DFT results

1. InGa2As2Sb (Imm2), (100) surface, 6.3 Å film: HSE06 calculated band gap 0.75 eV
2. NiMoB₂(1 1 0) surface (P2₁/m, #11), 11.6 Å film: r2SCAN calculated band gap 0.00 eV
3. MoZr₂B₆ (P6/mmm, #191), hafnium dopant on a zirconium site (Hf_Zr), 1 in 12: HSE06 (remark: doubtful: it includes the strain energy of another functional's geometry) substitution energy 0.11 eV
4. MnSr₂S₂F₂ (P4̄m2, #115), neutral antisite strontium on the manganese sublattice (Sr_Mn), 28-atom cell, from the pure elements: HSE06 (remark: doubtful: it includes the strain energy of another functional's geometry) formation energy 0.01 eV
5. Cu₂Co(1 1 1) surface (Fm3̄m, #225), 12.5 Å film: PBEsol magnetic moment 0.55 μB/atom
6. TiCu₂Rb₂Te₄ (C222, #21), zinc dopant on a copper site (Zn_Cu) (site 2 of 2), 1 in 8: r2SCAN lattice constant a 6.123 Å, lattice constant b 14.78 Å, lattice constant c 6.236 Å, mean distance from the doped site to its 4 nearest neighbours 2.658 Å, change in volume per atom 1.203 %
7. Pd8Cu, (110) film, about 12 Å thick ({100} on the underlying cubic axes), with Pt for the outermost Pd: PBEsol work function 5.80 eV
8. Ga₇P₃As₂Sb₂ (Cm, #8), neutral vacancy on the phosphorus sublattice (V_P) (site 2 of 3), 42-atom cell: HSE06 (remark: doubtful: the moment doesn't fit the electron count, so bands are partly filled on this k-mesh) net spin moment of the cell 1.5 μB, largest spin moment on one atom 0.082 μB
9. IrHfCa (P4/nmm, #129): PBEsol formation energy -0.56 eV/atom
10. ZnHgCd₂S₄ (P4̄m2, #115), phosphorus dopant on a sulfur site (P_S) (next to 2 Cd and 2 Hg), 1 in 16: HSE06 (remark: doubtful: differences from other cells or methods may come from unequal k-meshes, smearings or other settings) calculated widest gap near the Fermi level 0.988 eV, net spin moment of the cell 1 μB, largest spin moment on one atom 0.232 μB
11. AuPd₃Fe (C2/c, #15): r2SCAN density of states within about 0.2 eV of the Fermi level 0.576 states/eV per atom, spin polarisation near the Fermi level -49.79 %, largest spin moment on one atom 3.547 μB
12. Pt₂LaMgCa (F222, #22): WC density of states within about 0.4 eV of the Fermi level 0.552 states/eV per atom